Calculated properties

* EtOH adsorbed on Si(100)-(2×1), with one OH and one H on each dimer, and every OH on the same side of the row, molecular adsorption, coverage 0.85 nm⁻²: ωB97M-V//r2SCAN+rVV10 (remark: not checked against measurements) adsorption energy E_ads (negative = exothermic) -0.77 eV
* 1T-HfS2 (space group P-3m1), ruthenium atom occupying a hafnium lattice site: hybrid DFT (HSE06) distance between Ru and its nearest neighbor S in the 0 charge state 2.37 Å, ruthenium displacement from the lattice site in the 0 charge state 0.03 Å, distance between Ru and its nearest neighbor S in the -1 charge state 2.44 Å, ruthenium displacement from the lattice site in the -1 charge state 0.01 Å, distance between Ru and its nearest neighbor S in the -2 charge state 2.45 Å, ruthenium displacement from the lattice site in the -2 charge state 0.16 Å
* underdense amorphous InGaZnO4 of density 5.53 g/cm³, O atom (neighbours Zn at 2.04 Å (which has 4 O), In at 2.17 Å (5 O), In at 2.22 Å (5 O), In at 2.30 Å (4 O); 2.48 Å from the defect) at an O vacancy (charge +1; the missing O was bonded to 3 In; nearest metals In at 2.1 Å, In at 2.3 Å, In at 2.4 Å, Ga at 3.6 Å and Zn at 3.7 Å): HSE06 on r2SCAN geometries (remark: not checked against measurements; a learned potential made the glass; this form is never the stable one in HSE06) one-third of the trace of the ¹⁷O hyperfine tensor -105 MHz, ¹⁷O hyperfine tensor eigenvalue closest to zero -93.0 MHz, intermediate-magnitude principal value of the ¹⁷O hyperfine tensor -93.0 MHz, principal value of A(¹⁷O) with the largest magnitude -131 MHz
* the reaction SiHF2* → SiHF* + F* on Rh(211): optB88-vdW//rev-vdW-DF2 (remark: not checked against measurements) energy change of the surface reaction, each species adsorbed on its own 0.17 eV
* α-cristobalite SiO2(101) with 4.9 Q3 silanols (single Si-OH) per nm², reaction O-WF5* + AlHMe2 → O-WHF4* + AlMe2F (ligand swap with a co-reactant; following O-H* + WF6 → O-WF5* + HF; the grafted W is bonded to one O of the surface), surface supercell of 1.63 nm²: transition-state theory on rev-vdW-DF2//r2SCAN+rVV10 (remark: not checked against measurements; the products lie above the transition state) log10 of the rate constant in s⁻¹ from the adsorbed state at 400 °C 7.4
* monoclinic HfO2 (space group P21/c), Si on Hf's site next to interstitial H, charge 0, spin 1/2, about C1 symmetry, nucleus: O with 3 Hf at 2.06 to 2.16 Å, 2.85 Å from the atom with the most spin: r2SCAN on HSE06 geometries (remark: this charge is never the stable one) oxygen-17 quadrupole coupling constant (QCC) -0.98 MHz, net spin within the atom's Voronoi cell 0.025 electrons
* reaction Ni(acac)2(g) + 2/3 Si3H8(g) → NiSi2(s) + 2 CH3C(O)CHCCH2(g) + 5/3 H2(g) + 2 H2O(g), acac: acetylacetonate: optB88-vdW//rev-vdW-DF2 (remark: this method missed its lab check, putting depositions too far uphill) ΔE_elec of reaction 2.27 eV, reaction free energy at 200 °C with each gas at 1 bar -0.79 eV, reaction free energy at 300 °C with each gas at 1 bar -1.39 eV, reaction free energy at 400 °C with each gas at 1 bar -1.98 eV
* gas-phase dissociative ionization e⁻ + IMe → C4H5N2⁺ (SMILES C[N+]1=[C-][N]C=C1) + CH3 + 2 e⁻, parent molecule: 1,3-dimethylimidazol-2-ylidene: B2GP-PLYP-D3(BJ)//ωB97X-D3(BJ) (remark: this method's mean absolute error is over its lab check's limit) thermochemical onset at 0 K 11.72 eV
* reaction MoCl4* + Zn* → MoCl3* + ZnCl* on Mo(110) precovered with 14.3 Zn per nm², A = 1.12 nm²: rev-vdW-DF2 (remark: this method missed its lab check on clean surfaces' barriers) activation energy E_a (reference: reactants adsorbed separately) 0.51 eV
* polar orthorhombic ZrO2 (space group 29) with cation-site Y at 6.25% and compensating O vacancies on 1.56% of the O sublattice, (001) thin film under 0% epitaxial strain, equal biaxial, one Zr30Y2O63 SQS supercell, single-domain, Cartesian 1 along the longest lattice vector of the polar cell, 3 along +P with fluorite as the zero of polarization: DFT-PBEsol (remark: not checked against measurements) elastic stiffness constant C11 347 GPa, elastic stiffness constant C22 363 GPa, elastic stiffness constant C33 358 GPa, elastic stiffness constant C23 125 GPa, elastic stiffness constant C13 113 GPa, elastic stiffness constant C12 143 GPa
* layered hexagonal GaN (layers constrained to be planar) co-doped with 2.08% Zn on the cation sublattice and 2.08% O on the anion sublattice, no applied stress, one SQS realization with cell contents Ga47ZnN47O: r2SCAN+rVV10 volume/cation 22.23 Å³, c/a lattice parameter ratio 1.426
* gas-phase negative ion formation via e⁻ + IrO4 → IrO3 + O⁻: ωB97M-V//ωB97X-D3(BJ) (remark: not checked against measurements; unsure, as CCSD(T) disagrees; the double hybrid and the other functionals disagree) thermochemical onset at 0 K 0.50 eV